compound  symmetry  case  method  elastic Debye temperature [K]
FePtSe4  P21/c  constrained to the FeNiSe4 lattice  GGA-PBEsol  377.1
La6Zn4CdSi  Cmmm  -  GGA-PBEsol  213.0